Simulation summary

Within HSE, a defect pair of a Ga self-interstitial and Ca replacing Ga in β-gallium oxide in C2/m (most stable geometry for each charge state) (remark: not checked against measurements) is found to have a minimum principal component of the elastic dipole tensor, charge state +2, Fermi level at the valence band maximum (positive for expansion) of 15.1 eV, a middle eigenvalue of the elastic dipole tensor, charge state +2, EF at the valence band maximum (positive for lattice expansion) of 18.1 eV and a most positive principal value of the elastic dipole tensor for charge state +2, Fermi level pinned at the VBM (positive for an expansive defect) of 32.5 eV.
A defect pair of an O self-interstitial and Ge replacing Si in low quartz (silica) (most stable geometry for each charge state) was studied in DD-r2SCAN (remark: not checked against measurements), where its lowest principal elastic dipole moment at charge 0 (positive sign: defect expands the lattice) equals -0.6 eV, its second-largest principal component of the elastic dipole tensor for charge state 0 (positive if the defect expands the lattice) equals 2.0 eV and its largest principal value of the elastic dipole tensor in charge state 0 (positive for lattice expansion) equals 11.4 eV.
A defect pair of Ti replacing Si and Mg replacing Si in β-silicon nitride (most stable geometry for each charge state) was studied in DD-r2SCAN (remark: not checked against measurements), where its lowest principal elastic dipole moment at charge 0 (positive sign: defect expands the lattice) equals 9.6 eV, its second-largest principal component of the elastic dipole tensor for charge state 0 (positive if the defect expands the lattice) equals 20.4 eV and its largest principal value of the elastic dipole tensor in charge state 0 (positive for lattice expansion) equals 35.0 eV.
Within r²SCAN, a defect pair of a Ga vacancy and Mg replacing Ga in zinc-blende gallium phosphide in F-43m (most stable geometry for each charge state) (remark: the pair may not be bound; not checked against measurements) is found to have a minimum principal component of the elastic dipole tensor, charge state -3, Fermi level at the valence band maximum (positive for expansion) of -10.2 eV, a middle eigenvalue of the elastic dipole tensor, charge state -3, EF at the valence band maximum (positive for lattice expansion) of -0.1 eV and a most positive principal value of the elastic dipole tensor for charge state -3, Fermi level pinned at the VBM (positive for an expansive defect) of 0.3 eV.
Within DD-r2SCAN, a defect pair of N replacing O and Al replacing Mg in periclase (magnesium oxide) (most stable geometry for each charge state) (remark: the supercell may bias an open shell's anisotropy; not checked against measurements) is found to have a minimum principal component of the elastic dipole tensor, charge state +1, Fermi level at the valence band maximum (positive for expansion) of -3.6 eV, a middle eigenvalue of the elastic dipole tensor, charge state +1, EF at the valence band maximum (positive for lattice expansion) of -1.0 eV and a most positive principal value of the elastic dipole tensor for charge state +1, Fermi level pinned at the VBM (positive for an expansive defect) of 2.6 eV.
Within HSE, a defect pair of a Be vacancy and Ga replacing Be in wurtzite beryllium oxide in P63mc (in the lowest-energy configuration along its migration path) (remark: a rival form or path lies close; not checked against measurements) is found to have a minimum principal component of the elastic dipole tensor, charge state -1, Fermi level at the valence band maximum (positive for expansion) of 4.7 eV, a middle eigenvalue of the elastic dipole tensor, charge state -1, EF at the valence band maximum (positive for lattice expansion) of 20.5 eV and a most positive principal value of the elastic dipole tensor for charge state -1, Fermi level pinned at the VBM (positive for an expansive defect) of 21.0 eV.
Within r²SCAN, S replacing As in CuAu-I ordered GaInAs2 (alloy with ordered site occupancies, energetically preferred defect structure taken separately for each charge) (remark: not checked against measurements) is found to have a minimum principal component of the elastic dipole tensor, charge state +1, Fermi level at the valence band maximum (positive for expansion) of -2.4 eV, a middle eigenvalue of the elastic dipole tensor, charge state +1, EF at the valence band maximum (positive for lattice expansion) of -0.3 eV and a most positive principal value of the elastic dipole tensor for charge state +1, Fermi level pinned at the VBM (positive for an expansive defect) of 0.8 eV.
A defect pair of a C vacancy and Si on the C site in 4H-silicon carbide (most stable geometry for each charge state) was studied in HSE (remark: not checked against measurements), where its minimum principal component of the elastic dipole tensor, charge state +2, Fermi level at the valence band maximum (positive for expansion) equals 12.8 eV, its middle eigenvalue of the elastic dipole tensor, charge state +2, EF at the valence band maximum (positive for lattice expansion) equals 21.9 eV and its most positive principal value of the elastic dipole tensor for charge state +2, Fermi level pinned at the VBM (positive for an expansive defect) equals 26.7 eV.
A defect pair of Si replacing Y and N replacing O in C-type yttrium oxide (most stable geometry for each charge state) was studied in HSE (remark: not checked against measurements), where its lowest principal elastic dipole moment at charge 0 (positive sign: defect expands the lattice) equals -13.7 eV, its second-largest principal component of the elastic dipole tensor for charge state 0 (positive if the defect expands the lattice) equals -12.2 eV and its largest principal value of the elastic dipole tensor in charge state 0 (positive for lattice expansion) equals -8.8 eV.
Within DD-r2SCAN, a defect pair of Hf replacing Al and Hf replacing Al in alpha-alumina (most stable geometry for each charge state) (remark: the supercell may bias an open shell's anisotropy; not checked against measurements) is found to have a minimum principal component of the elastic dipole tensor, charge state -1, Fermi level at the valence band maximum (positive for expansion) of 32.2 eV, a middle eigenvalue of the elastic dipole tensor, charge state -1, EF at the valence band maximum (positive for lattice expansion) of 43.3 eV and a most positive principal value of the elastic dipole tensor for charge state -1, Fermi level pinned at the VBM (positive for an expansive defect) of 56.2 eV.
Within HSE, C on O's site next to La on Hf's site in HfZrO4 in Pc (an ordered alloy, in its lowest form at each charge) (remark: not checked against measurements) is found to have a minimum principal component of the elastic dipole tensor, charge state -1, Fermi level at the valence band maximum (positive for expansion) of 14.8 eV, a middle eigenvalue of the elastic dipole tensor, charge state -1, EF at the valence band maximum (positive for lattice expansion) of 19.8 eV and a most positive principal value of the elastic dipole tensor for charge state -1, Fermi level pinned at the VBM (positive for an expansive defect) of 33.1 eV.
Interstitial Ag in rutile GeO2 in P42/mnm (in the lowest form on its migration path) was studied in r²SCAN (remark: the supercell may bias an open shell's anisotropy; not checked against measurements), where its minimum principal component of the elastic dipole tensor, charge state +2, Fermi level at the valence band maximum (positive for expansion) equals 17.8 eV, its middle eigenvalue of the elastic dipole tensor, charge state +2, EF at the valence band maximum (positive for lattice expansion) equals 33.3 eV and its most positive principal value of the elastic dipole tensor for charge state +2, Fermi level pinned at the VBM (positive for an expansive defect) equals 45.7 eV.
Within r²SCAN, Y on Ca's site next to a vacancy of F in CaF2 in Fm-3m (in its lowest form at each charge) (remark: not checked against measurements) is found to have a lowest principal elastic dipole moment at charge 0 (positive sign: defect expands the lattice) of 1.5 eV, a second-largest principal component of the elastic dipole tensor for charge state 0 (positive if the defect expands the lattice) of 1.5 eV and a largest principal value of the elastic dipole tensor in charge state 0 (positive for lattice expansion) of 2.1 eV.
C on N's site next to a vacancy of N in θ-TaN in P-6m2 (in the lowest form on its migration path) was studied in RPBE (remark: a rival form or path lies close; a doubtful electronic state; not checked against measurements), where its lowest principal elastic dipole moment (positive sign: defect expands the lattice) equals 0.1 eV, its P2, elastic dipole tensor eigenvalue with P1 ≤ P2 ≤ P3 (positive for expansion) equals 1.5 eV and its largest principal value of the elastic dipole tensor (positive for lattice expansion) equals 5.1 eV.
F on N's site next to Mg on Ga's site in wurtzite GaN in P63mc (in its lowest form at each charge) was studied in r²SCAN (remark: not checked against measurements), where its minimum principal component of the elastic dipole tensor, charge state +1, Fermi level at the valence band maximum (positive for expansion) equals 6.3 eV, its middle eigenvalue of the elastic dipole tensor, charge state +1, EF at the valence band maximum (positive for lattice expansion) equals 9.7 eV and its most positive principal value of the elastic dipole tensor for charge state +1, Fermi level pinned at the VBM (positive for an expansive defect) equals 10.9 eV.
A defect pair of Ta replacing Hf and C replacing O in baddeleyite-type hafnium oxide (most stable geometry for each charge state) was studied in DD-r2SCAN (remark: the supercell may bias an open shell's anisotropy; not checked against measurements), where its minimum principal component of the elastic dipole tensor, charge state +2, Fermi level at the valence band maximum (positive for expansion) equals -4.2 eV, its middle eigenvalue of the elastic dipole tensor, charge state +2, EF at the valence band maximum (positive for lattice expansion) equals 1.4 eV and its most positive principal value of the elastic dipole tensor for charge state +2, Fermi level pinned at the VBM (positive for an expansive defect) equals 6.2 eV.